First-principles data

crystal	symmetry	case	experimental value	functional	result
ThHfO4	C2/c	-	-	r²SCAN with independent particles and HSE06's gap, at 589 nm	RI at 589 nm 2.05
As3Se4I	R3m	gap: HSE06, wavelength: 589, thickness: 100	-	PBE+D3 with independent particles and HSE06's gap, at 589 nm	RI at 589 nm 6.53; refractive-index anisotropy at 589 nm 0.624
NaTiON	Pmmn	gap: HSE06, wavelength: 589, thickness: 500	-	r²SCAN with independent particles and HSE06's gap, at 589 nm	RI at 589 nm 2.38; refractive-index anisotropy at 589 nm 0.782
Ba2SrUO6	R-3	gap: HSE06, wavelength: 589, thickness: 500	-	PBEsol with independent particles and HSE06's gap, at 589 nm	RI at 589 nm 2.05; refractive-index anisotropy at 589 nm 0.026
K2NiP2	Cmcm	gap: HSE06, wavelength: 589, thickness: 500	-	r²SCAN+rVV10 with independent particles and HSE06's gap, at 589 nm	RI at 589 nm 3.42; refractive-index anisotropy at 589 nm 1.407
GaSF	P-6m2	gap: HSE06, wavelength: 589, thickness: 500	-	PBE with independent particles and HSE06's gap, at 589 nm	RI at 589 nm 2.18; refractive-index anisotropy at 589 nm 0.505
thallium bismuth selenide	R-3m	gap: HSE06, wavelength: 589, thickness: 500	-	r²SCAN with independent particles and HSE06's gap, at 589 nm	RI at 589 nm 5.15; refractive-index anisotropy at 589 nm 0.327
tetragonal zircon bismuth vanadate	-	-	BiVO4 (phase not stated): refractive index 2.45 (at 670 nm, mean index)	r²SCAN with independent particles and HSE06's gap, at 589 nm	RI at 589 nm 2.38
RbHf2AsS3	Cm	gap: HSE06, wavelength: 589, thickness: 500	-	r²SCAN+rVV10 with independent particles and HSE06's gap, at 589 nm	RI at 589 nm 4.00; refractive-index anisotropy at 589 nm 1.760
CaIrO3-type alumina	Cmcm	-	Al2O3 (sapphire, R-3c): refractive index 1.76 (visible)	r²SCAN with independent particles and HSE06's gap, at 589 nm	RI at 589 nm 1.78
HgGaAsS	R3m	gap: own, wavelength: 589, thickness: 500	-	r²SCAN with independent particles and r²SCAN's gap, at 589 nm	RI at 589 nm 3.58; refractive-index anisotropy at 589 nm 0.199
BeCN2	I-4m2	gap: HSE06, wavelength: 589, thickness: 500	-	r²SCAN with independent particles and HSE06's gap, at 589 nm	RI at 589 nm 1.96; refractive-index anisotropy at 589 nm 0.845